Computed values

Compound & Symmetry & Case & Functional & Remark & Result \\
\hline
the reaction SiCl4* → SiCl3* + Cl* on Si-terminated tetragonal WSi2(112) precovered with 12.1 O per nm² & - & 1.24 nm² cell & rev-vdW-DF2 & this method missed its lab check on clean surfaces' barriers; the barrier may be too high, as the path starts above the reactants' lowest state; the surface itself rearranges; the layer rearranges into a higher form than its reference, and a lower one may exist; may include a further rebuilding of the surface; the barrier may be too low, as DFT didn't follow the whole path & energy of the activated complex relative to the reactant in the gas phase 1.61 eV \\
CH₃CCHNCH₃ adsorbate on Al/Cu-terminated θ-phase CuAl₂(101) & - & - & rev-vdW-DF2 & this method missed its lab check; the surface itself rearranges & formation energy w.r.t. CH₄(g) + NH₃(g) + H₂(g) 3.50 eV \\
[Sn(C₁₀H₁₂N₂O₈)]²⁻ in aqueous solution & - & roughly trigonal prismatic, singlet, ligand bound by 2 amine N and 4 carboxyl O; ligand, in any protonation state: ethylenediaminetetraacetate & B3LYP-D4/C-PCM with no outer waters & - & maximum harmonic vibrational wavenumber 3135 1/cm \\
Mg-Hf co-doped wurtzite GaN with 16.7% Mg and 16.7% Hf on the cation sites & - & (0001) film, εxx = εyy = 0%, single SQS cell (Ga₃₂Mg₈Hf₈N₄₈), single ferroelectric domain & r2SCAN meta-GGA & not checked against measurements & e33 1.55 C/m2; e31 -0.48 C/m2; e15 -0.25 C/m2; piezoelectric modulus e31,f of a laterally clamped film -1.14 C/m2 \\
Al/GaAs(110) (single adatom, bare surface) & - & - & transition-state theory on HSE06//r2SCAN+rVV10 with r2SCAN+rVV10's prefactor & the same calculation in r2SCAN+rVV10 missed its lab check on barriers & single-path hopping rate in the most favourable direction at 25 °C 7.3e+08 s⁻¹; single-path hopping rate in the most favourable direction at 100 °C 4e+09 s⁻¹; single-path hopping rate in the most favourable direction at 250 °C 2.7e+10 s⁻¹; single-path hopping rate in the most favourable direction at 400 °C 8e+10 s⁻¹ \\
ZnO (space group P63mc) doped with 2.6×10²¹ cm⁻³ Mo (6.25% of the Zn sublattice) & - & neutral dopants in periodic images, cell of undoped host at r2SCAN, Cs, no SOC & HSE06 on r2SCAN geometries & not checked against measurements; another form is close in energy, and other methods may prefer it; unreliable, as the coarse k-mesh may polarize the carriers falsely & magnetic moment per dopant atom 3.13 μB; local magnetic moment of Mo 2.39 μB; magnetic moment μNN on the neighbors of Mo 0.18 μB \\
one Se atom on an unsupported h-BN monolayer with a 21.8° misorientation tilt boundary of five- and seven-membered rings bearing B–B bonds & - & arriving from the upper side, at its landing site on the relaxed, face-asymmetric defect & HSE06-D3(BJ) on r2SCAN+rVV10 geometries & bonds of the sheet break open; the gap may be that of the cell's other boundary & calculated HOMO–LUMO gap at the Γ point in a periodic sheet of 96 atoms 3.71 eV \\
NbSi₂ & No. 180 & point defect Sb_Si & r2SCAN meta-GGA & - & Sb Bader charge -0.40 e; local magnetic moment on Sb 0 μB; trace of the relaxation volume tensor 9.1 Å^3; minimum Sb-Nb distance 2.69 Å; minimum Sb-Si distance 2.70 Å \\
diamond cubic Si & No. 227 & Ga_Si-In_Si associate, N↑ − N↓ equivalent to 1 μB at q = -1 and 0 μB at q = -2 & r2SCAN meta-GGA & the pair isn't bound at some charges; one charge would lose its carrier to a band; this method missed its lab check & (2−/−) double acceptor level above the valence band 0.87 eV; (2−/−) double acceptor level below the conduction band -0.10 eV \\
isolated Ni_ad on Cu(100) (biaxial tension, ε = 3%) & - & - & transition-state theory on RPBE with r2SCAN+rVV10's prefactor & not checked against measurements & single-path hopping rate in the most favourable direction at 25 °C 0.14 s⁻¹; single-path hopping rate in the most favourable direction at 100 °C 73 s⁻¹; single-path hopping rate in the most favourable direction at 250 °C 90000 s⁻¹; single-path hopping rate in the most favourable direction at 400 °C 4.7e+06 s⁻¹ \\
hexagonal La2O3 & P-3m1 & Ti on La's site, net spin 0 μB at charge +1 and 1 μB at charge 0 & DD-r2SCAN & - & (0/+) donor level above the valence band 4.43 eV; (0/+) donor level below the conduction band 1.60 eV \\
CH3O adsorbed on Rh(211) precovered with 9.4 CO per nm² & - & 1.07 nm² cell & optB88-vdW//rev-vdW-DF2 & the same calculation in rev-vdW-DF2 missed its lab check on clean surfaces & formation energy w.r.t. CH₄(g) + H₂O(g) + H₂(g) 0.95 eV; change in adsorbate binding energy from the clean surface (positive = weakened, negative = strengthened) 0.64 eV \\
the first intermediate in the aqueous cleavage of the Si-N bond of SiF3-N(CH3)2 (a cluster model of SiCN) by F⁻ & - & 3 further explicit waters, etchant at 1 mol/L, associative path; at this point: adduct & B3LYP-D4/C-PCM & - & internuclear distance of the scissile Si–N bond to the leaving group 1.744 Å \\
reaction Al(N(CH3)2)3* → Al(N(CH3)2)2* + N(CH3)2* on Al/Ni-terminated NiAl(110) precovered with 2.4 Me-amd per nm² & - & 1.64 nm² cell, Me-amd: N,N'-dimethylacetamidinate & r2SCAN+rVV10//rev-vdW-DF2 & the same calculation in rev-vdW-DF2 missed its lab check on clean surfaces' barriers; the saddle has no imaginary mode on a rigid slab & reaction barrier measured from the adsorbed reactant 0.90 eV; coverage-induced shift of the transition-state energy from its clean-surface value, both relative to the gas phase 1.05 eV \\
Ta(110) (clean surface) & - & surface Ta atom (bonded to H and 10 Ta, and to C of the adsorbate; 0.1 Å above the adsorbate-free surface's top heavy atom; one of 2 alike) beside the adsorbed product of the step OMe* → H2C=O* + H* (earlier: OMe is adsorbed alone), adsorbed at an areal density of 0.81/nm² & PBEsol ΔSCF on r2SCAN+rVV10 geometries & the product may have lower forms & EB(Ta 4f7/2) (EF = 0, calibrated to one experimental line) 22.03 eV; tantalum 4f7/2 core-electron binding energy shift (ΔCEBE) from the same level in the substrate 0.46 eV \\
Ge–Ge bond scission by HF₂⁻ in water for the germanium model cluster Ge(OH)₂F–GeH₃ & - & 1 M etchant, 3 more waters treated explicitly, associative channel & ωB97M-V/SMD//B3LYP-D4 & this method missed its lab check & Gibbs free energy of the product complex relative to the separated reactants at 25 °C -8.4 kJ/mol \\